DFT results

crystal & space group & system & functional & result \\
\hline
Al3 Cu2 Ni1 Y3 & P31m, #157 & - & PBEsol+DMFT & largest lasting moment of a d shell in the paramagnet 0.048 μB; largest instantaneous moment of a d shell 0.991 μB \\
MgCrP2O7 & C2 & neutral O vacancy (site 4 of 4), 33-atom cell & PBEsol+DMFT & largest lasting moment of a d shell in the paramagnet 3.926 μB; largest instantaneous moment of a d shell 3.969 μB \\
SrNi2F6 & P-31m & (11-20) surface, 5.2 Å film & PBEsol+DMFT & largest lasting moment of a d shell in the paramagnet 1.932 μB; largest instantaneous moment of a d shell 1.949 μB \\
Ag1 C1 N1 O1 & Cmcm, #63 & Cr substitutional on Ag (CrAg), 12.5% Cr doping & PBEsol+DMFT & largest lasting moment of a d shell in the paramagnet 4.634 μB; largest instantaneous moment of a d shell 4.675 μB \\
CdCoOS & P4/nmm & (101) surface, 10.2 Å film & PBEsol+DMFT & largest lasting moment of a d shell in the paramagnet 2.753 μB; largest instantaneous moment of a d shell 2.796 μB \\
NiSiP2 & P-4m2 & - & PBEsol+DMFT & largest lasting moment of a d shell in the paramagnet 0.092 μB; largest instantaneous moment of a d shell 1.020 μB \\
Cl1 Cu1 I1 & P$\bar{1}$, #2 & - & PBEsol+DMFT & largest lasting moment of a d shell in the paramagnet 0.017 μB; largest instantaneous moment of a d shell 0.310 μB; mass enhancement of the quasiparticles 1.004 \\
Ag3 Cr1 Se4 & P$\bar{4}$3m, #215 & Cd substitutional on Ag (CdAg), 1-in-12 replacement & PBEsol+DMFT & largest lasting moment of a d shell in the paramagnet 2.199 μB; largest instantaneous moment of a d shell 2.723 μB \\
Cr1 N6 Ta3 Ti4 & C2/m, #12 & - & PBEsol+DMFT & largest lasting moment of a d shell in the paramagnet 0.877 μB; largest instantaneous moment of a d shell 2.130 μB; mass enhancement of the quasiparticles 1.395 \\
Al1 Mn2 Ti1 & P4/mmm, #123 & neutral Al vacancy defect (VAl), supercell size: 32 atoms & PBEsol+DMFT & largest lasting moment of a d shell in the paramagnet 2.051 μB; largest instantaneous moment of a d shell 2.706 μB \\
theta-manganese mononitride & - & - & PBEsol+DMFT & largest lasting moment of a d shell in the paramagnet 3.714 μB; largest instantaneous moment of a d shell 3.891 μB \\
MnNiCu2 & I-4m2 & (100) surface, 3.6 Å film & PBEsol+DMFT & largest lasting moment of a d shell in the paramagnet 3.954 μB; largest instantaneous moment of a d shell 4.021 μB \\
Co1 La1 N1 Sn1 & P4/nmm, #129 & - & PBEsol+DMFT & largest lasting moment of a d shell in the paramagnet 0.422 μB; largest instantaneous moment of a d shell 1.415 μB; mass enhancement of the quasiparticles 1.653 \\
Cl6 Ir1 K1 Ni1 & P312, #149 & - & PBEsol+DMFT & largest lasting moment of a d shell in the paramagnet 1.872 μB; largest instantaneous moment of a d shell 1.908 μB \\
MnRhSi & Pnma & - & PBEsol+DMFT & largest lasting moment of a d shell in the paramagnet 3.447 μB; largest instantaneous moment of a d shell 3.617 μB \\
Co2 Ta1 Te3 & P2$_{1}$/m, #11 & - & PBEsol+DMFT & largest lasting moment of a d shell in the paramagnet 0.988 μB; largest instantaneous moment of a d shell 1.625 μB; mass enhancement of the quasiparticles 2.071 \\